DFT results

At the r2SCAN+rVV10 level, the reaction Hf* + 4 F* + 3 HBr(g) → Hf vacancy + HfFBr3(g) + 3 HF(g) at a top Hf atom (originally bonded to 6 F; already out on the surface, 6.3 Å from its lattice site) on HfO₂(1̄11) (monoclinic, fluorinated surface, 18.3 F/nm²) (in a rebuilt form of the surface, 1.31 nm² cell) (remark: this method missed its lab check on which materials etch; the surface has many rebuilt forms, and lower ones may exist; the surface is metastable, as it has a lower form) shows an overall reaction energy per atom removed of 3.15 eV.
At the r2SCAN+rVV10 level, the reaction Ga* + 3 F* + 3 HBr(g) → Ga vacancy + GaBr3(g) + 3 HF(g) at a top Ga atom (originally bonded to 5 F) on GaF₃(011̄2) at its fivefold site (2.01 nm² cell) (remark: this method missed its lab check on which materials etch) shows an overall reaction energy per atom removed of 3.19 eV.
At the rev-vdW-DF2//r2SCAN+rVV10 level, the reaction Hf* + 4 F* + 3 Sn(acac)2(g) → Hf vacancy + HfF(acac)3(g) + 3 SnF(acac)(g) at a top Hf atom (originally bonded to 6 F) on HfF4(-111) (1.78 nm² cell) (remark: r2SCAN+rVV10 missed its lab check on which materials etch) shows an overall reaction energy per atom removed of 1.57 eV.
According to rev-vdW-DF2//r2SCAN+rVV10, the reaction Zr* + 4 F* + HI(g) → ZrF3I(g) + HF(g) at the added Zr atom (originally bonded to 6 F) on β-ZrF₄(100) carrying one extra ZrF₄ formula unit (1.54 nm² cell) (remark: r2SCAN+rVV10 missed its lab check on which materials etch) has an overall reaction energy per atom removed of 1.70 eV.
According to HSE06-D3(BJ)//r2SCAN+rVV10, the reaction Fe* + 3 F* + 3 Hacac(g) → Fe vacancy + Fe(acac)3(g) + 3 HF(g) at a top Fe atom (originally bonded to 5 F) on FeF₃(011̄2) at its fivefold site (1.33 nm² cell) (remark: r2SCAN+rVV10 missed its lab check on which materials etch; another spin state is close in energy) has an overall reaction energy per atom removed of 3.22 eV.
According to HSE06-D3(BJ)//r2SCAN+rVV10, the reaction Al* + 3 F* + iPrOH(g) → Al vacancy + AlF2(OiPr)(g) + HF(g) at a top Al atom (originally bonded to 5 F) on α-AlF3(01-12) at its fivefold site (1.92 nm² cell) (remark: r2SCAN+rVV10 missed its lab check on which materials etch) has an overall reaction energy per atom removed of 5.66 eV.